| Compound | Case | Theory | Remark | Log10 of the rate of crossing the barrier in s⁻¹ (from the gas at 1 Torr, per free site, 100 °C) | Log10 of the rate of crossing the barrier in s⁻¹ (from the gas at 1 Torr, per free site, 200 °C) | Log10 of the rate of crossing the barrier in s⁻¹ (from the gas at 1 Torr, per free site, 300 °C) | Log10 of the rate of crossing the barrier in s⁻¹ (from the gas at 1 Torr, per free site, 400 °C) | Log10 of the rate constant of crossing the barrier in s⁻¹ (from the adsorbed state, 100 °C) | Log10 of the rate constant of crossing the barrier in s⁻¹ (from the adsorbed state, 200 °C) |
|---|---|---|---|---|---|---|---|---|---|
| α-cristobalite SiO2(101) terminated by 4.9 non-geminal single silanol groups per nm² | reaction O-CrO2Cl* + H2O → O-CrO2(OH)* + HCl (co-reactant's ligand exchange; following O-H* + CrO2Cl2 → O-CrO2Cl* + HCl; the grafted Cr is bonded to one O of the surface), slab model with a 1.63 nm² lateral cell | transition-state theory on rev-vdW-DF2//r2SCAN+rVV10 | r2SCAN+rVV10 missed its lab check on barriers; the products lie above the transition state | -1.4 | -0.5 | 0.0 | 0.5 | 1.8 | 4.2 |